DFT results

Compound, Space group, Theory, Remark, Result
Ir2 Zn11, "I-43m, #217", r2SCAN+rVV10//rev-vdW-DF2, not checked against measurements, harmonic free energy of formation at 200 °C -0.208 eV/atom; harmonic free energy of formation at 300 °C -0.206 eV/atom; harmonic free energy of formation at 400 °C -0.203 eV/atom
AlB2-type ZrB2, -, RPBE//rev-vdW-DF2, not checked against measurements, harmonic free energy of formation at 200 °C -0.984 eV/atom; harmonic free energy of formation at 300 °C -0.980 eV/atom; harmonic free energy of formation at 400 °C -0.976 eV/atom
CsCl-type RuSi, -, r2SCAN+rVV10//rev-vdW-DF2, not checked against measurements, harmonic free energy of formation at 200 °C -0.668 eV/atom; harmonic free energy of formation at 300 °C -0.669 eV/atom; harmonic free energy of formation at 400 °C -0.670 eV/atom
δ-WC, -, RPBE//rev-vdW-DF2, not checked against measurements, harmonic free energy of formation at 200 °C -0.129 eV/atom; harmonic free energy of formation at 300 °C -0.127 eV/atom; harmonic free energy of formation at 400 °C -0.125 eV/atom
ScI3, R-3, rev-vdW-DF2, not checked against measurements, harmonic free energy of formation at 200 °C (from solid Sc and I2 gas at 1 bar) -1.284 eV/atom; harmonic free energy of formation at 300 °C (from solid Sc and I2 gas at 1 bar) -1.226 eV/atom; harmonic free energy of formation at 400 °C (from solid Sc and I2 gas at 1 bar) -1.169 eV/atom
T1-Mo5Si3, -, rev-vdW-DF2, not checked against measurements, harmonic free energy of formation at 200 °C -0.369 eV/atom; harmonic free energy of formation at 300 °C -0.369 eV/atom; harmonic free energy of formation at 400 °C -0.369 eV/atom
Al3 Pt5, "Pbam, #55", RPBE//rev-vdW-DF2, not checked against measurements, harmonic free energy of formation at 200 °C -0.892 eV/atom; harmonic free energy of formation at 300 °C -0.891 eV/atom; harmonic free energy of formation at 400 °C -0.891 eV/atom
D8m W5Si3, -, RPBE//rev-vdW-DF2, not checked against measurements, harmonic free energy of formation at 200 °C -0.158 eV/atom; harmonic free energy of formation at 300 °C -0.160 eV/atom; harmonic free energy of formation at 400 °C -0.162 eV/atom